Computed values

crystal, system, method, remark, result
elementary step SiHCl* → SiH* + Cl* at the Co/Si-terminated (110) surface of CoSi2, -, harmonic transition-state theory on r²SCAN+rVV10//rev-vdW-DF2, the same calculation in rev-vdW-DF2 missed its lab check on barriers, "log10 of the rate constant of the forward reaction in s⁻¹ at 200 °C 9.8; log10 of the rate constant of the forward reaction in s⁻¹ at 300 °C 10.3; log10 of the rate constant of the forward reaction in s⁻¹ at 400 °C 10.6; common logarithm of the rate constant of the back reaction in s⁻¹ per site, at 300 °C and unit coverages 5.1"
reaction Al(N(CH3)2)(Me-amd)* → Al(Me-amd)* + N(CH3)2* on Al-terminated NiAl(100), "Me-amd: N,N'-dimethylacetamidinate", harmonic transition-state theory on RPBE//rev-vdW-DF2, -, "log10 of the rate constant of the forward reaction in s⁻¹ at 200 °C 5.8; log10 of the rate constant of the forward reaction in s⁻¹ at 300 °C 7.2; log10 of the rate constant of the forward reaction in s⁻¹ at 400 °C 8.2; common logarithm of the rate constant of the back reaction in s⁻¹ per site, at 300 °C and unit coverages 3.7"
dissociation of adsorbed Ir(CH2CHCH2)2 into adsorbed Ir(CH2CHCH2)(CH2CHCH) and H on Ir(111), -, harmonic transition-state theory on rev-vdW-DF2, this method missed its lab check on barriers, "log10 of the rate constant of the forward reaction in s⁻¹ at 200 °C 9.6; log10 of the rate constant of the forward reaction in s⁻¹ at 300 °C 10.1; log10 of the rate constant of the forward reaction in s⁻¹ at 400 °C 10.5; common logarithm of the rate constant of the back reaction in s⁻¹ per site, at 300 °C and unit coverages 6.2"
reaction Al(CH3)2(Cp)* → Al(CH3)2* + (Cp)* on Al-terminated RuAl(100), -, harmonic transition-state theory on rev-vdW-DF2, "this method missed its lab check on barriers; an adsorbate's ring lies on the surface, and has nearly left its metal", log10 of the rate constant of the forward reaction in s⁻¹ at 200 °C 11.6; log10 of the rate constant of the forward reaction in s⁻¹ at 300 °C 11.9; log10 of the rate constant of the forward reaction in s⁻¹ at 400 °C 12.2